First-principles data

The recoil ejection of SiF from the surface of F-substituted Cl:Si(100)-(2×1) (5.1 F/nm² replacing Cl, originally one Cl per dimer atom) (SiF with 3 Si-Si bonds to the surface given a translational kick straight out along the normal, its Si starting 1.93 Å under the highest atom, in a 1.18 nm² cell at 0 K) was studied in r2SCAN+rVV10 on r2SCAN geometries (remark: the same calculation in r2SCAN missed its lab check on differences between elements' cohesive energies), where its unrelaxed removal energy of neutral SiF (all atoms fixed) equals 6.49 eV. Within r2SCAN, the recoil ejection of Al from the surface of clean (111) surface of aluminum (kick along the outward normal to the Al atom, which has 9 Al-Al bonds to the surface and is outermost, 0.83 nm² cell at 0 K) (remark: this method missed its lab check on differences between elements' cohesive energies) is found to have a neutral Al removal energy at frozen geometry of 4.20 eV. Within RPBE on r2SCAN geometries, the recoil ejection of Cl from the surface of initially bare monoclinic HfO2(-111), then modified (O replaced by 2 Cl: 0.8 per nm²) (Cl sitting 0.20 Å below the top atom, 2-fold coordinated to substrate Hf, kicked straight out along the normal, lateral cell area 1.31 nm², 0 K) (remark: not checked against measurements) is found to have a neutral Cl removal energy at frozen geometry of 5.15 eV. The recoil ejection of CH3 from the surface of α-cristobalite SiO2(101) with 2.4 OSiMe3 and 2.4 OH per nm² (entire CH$_3$ fragment knocked perpendicularly away from the surface, initially held by 1 C–Si bond with its C atom 1.00 Å lower than the highest atom, lateral cell area 1.63 nm², 0 K) was studied in PBEsol on r2SCAN geometries (remark: not checked against measurements), where its unrelaxed removal energy of neutral CH$_3$ (all atoms fixed) equals 4.58 eV. Within r2SCAN+rVV10 on r2SCAN geometries, the recoil ejection of SiF3 from the surface of dimerized Si$_{0.5}$Ge$_{0.5}$(100) (2×1) precovered with one H per dimer atom and loaded with an additional 2.4 HF per nm² (entire SiF$_3$ fragment knocked perpendicularly away from the surface, initially held by 1 Si–Ge bond with its Si atom 1.01 Å lower than the highest atom, lateral cell area 1.22 nm², 0 K) (remark: not checked against measurements) is found to have an unrelaxed removal energy of neutral SiF$_3$ (all atoms fixed) of 3.12 eV. The recoil ejection of F from the surface of (111) surface of copper, initially bare, with 1.5 fluorine atoms added per square nanometer (primary knock-on atom F in the topmost position, 3 F–Cu bonds to the slab, directed along the normal toward vacuum, 0.66 nm² cell, 0 K) was studied in r2SCAN+rVV10 on r2SCAN geometries (remark: the same calculation in r2SCAN missed its lab check on differences between elements' cohesive energies), where its neutral F removal energy at frozen geometry equals 4.24 eV. Within PBEsol on r2SCAN geometries, the recoil ejection of Se from the surface of monolayer of WSe2 (kick 25° from the outward normal at a random open azimuth to the Se atom, which has 3 Se-W bonds to the surface and is outermost, 1.51 nm² cell at 0 K) (remark: not checked against measurements) is found to have a neutral Se removal energy at frozen geometry of 6.37 eV. The recoil ejection of Al from the surface of bare α-Al2O3(0001) (Al sitting 1.01 Å below the top atom, 6-fold coordinated to substrate O, kicked straight out along the normal, lateral cell area 1.37 nm², 0 K) was studied in r2SCAN (remark: not checked against measurements), where its neutral Al removal energy at frozen geometry equals 16.85 eV. The recoil ejection of W from the surface of (110) surface of tungsten, initially bare, with 14.2 hydrogen atoms added per square nanometer (kick along the outward normal to the W atom, which has 10 W-W and 3 W-H bonds to the surface and lies 1.10 Å below the highest atom, 0.85 nm² cell at 0 K) was studied in RPBE on r2SCAN geometries (remark: the same calculation in r2SCAN missed its lab check on differences between elements' cohesive energies; the free atom's calculated spin isn't the real one's), where its neutral W removal energy at frozen geometry equals 9.33 eV. Within RPBE on r2SCAN geometries, the recoil ejection of N from the surface of β-Si3N4(0001) with 6.0 F and 6.0 NH per nm² (kick along the outward normal to the N atom, which has 3 N-Si bonds to the surface and lies 1.13 Å below the highest atom, 1.50 nm² cell at 0 K) (remark: not checked against measurements) is found to have a neutral N removal energy at frozen geometry of 10.91 eV. The recoil ejection of O from the surface of initially clean TiN(100) surface with O added to a coverage of 2.8 × 10¹⁴ cm⁻² (PKA: outermost O with 1 O–Ti bond to the surface, direction: outward normal, cell: 0.71 nm², temperature: 0 K) was studied in PBEsol on r2SCAN geometries (remark: not checked against measurements), where its neutral O removal energy at frozen geometry equals 7.71 eV. Within r2SCAN+rVV10 on r2SCAN geometries, the recoil ejection of S from the surface of bare zinc-blende ZnS(110) (S sitting 0.01 Å below the top atom, 3-fold coordinated to substrate Zn, kicked straight out along the normal, lateral cell area 1.22 nm², 0 K) (remark: not checked against measurements) is found to have a neutral S removal energy at frozen geometry of 6.87 eV. The recoil ejection of S from the surface of monolayer of MoS2, with one top S in 16 missing (primary knock-on atom S in the topmost position, 3 S–Mo bonds to the slab, directed along the normal toward vacuum, 1.40 nm² cell, 0 K) was studied in HSE06 on r2SCAN geometries (remark: not checked against measurements), where its neutral S removal energy at frozen geometry equals 6.14 eV. Within PBEsol on r2SCAN geometries, the recoil ejection of C from the surface of bare 4H-SiC(11-20) (primary knock-on atom C in the topmost position, 3 C–Si bonds to the slab, directed along the normal toward vacuum, 1.07 nm² cell, 0 K) (remark: not checked against measurements) is found to have a neutral C removal energy at frozen geometry of 9.59 eV.